{"compound": "Ti3VS4Te4", "space_group": "P3m1, no. 156", "system": "lattice fixed to that of VSn3S4Te4", "method": "r²SCAN+rVV10", "average nearest-neighbor distance ⟨dNN⟩ [Å]": 2.599, "Ti-site bond length averaged over the 6 nearest neighbours [Å]": 2.596}